Computed values

r2SCAN gives Ni2In3 in P-3m1 a reflectivity at 450 nm of 49 %, a reflectivity at 550 nm of 51 %, a reflectivity at 633 nm of 53 % and a reflectivity at 650 nm of 52 %.
r2SCAN predicts that the Ga-Al compound Ga<sub>17</sub>Al<sub>12</sub> in I-43m, #217 has a reflectivity at 450 nm of 92 %, a reflectivity at 550 nm of 92 %, a reflectivity at 633 nm of 92 % and a reflectivity at 650 nm of 92 %.
r2SCAN predicts that the Ru-Hf-Ga compound Ru<sub>2</sub>HfGa in P4/mmm, #123 has a reflectivity at 450 nm of 44 %, a reflectivity at 550 nm of 43 %, a reflectivity at 633 nm of 39 % and a reflectivity at 650 nm of 38 %.
r2SCAN gives the Mg-Pd-Au compound Mg<sub>2</sub>PdAu<sub>2</sub> in C2/m, #12 a reflectivity at 450 nm of 55 %, a reflectivity at 550 nm of 70 %, a reflectivity at 633 nm of 74 % and a reflectivity at 650 nm of 75 %.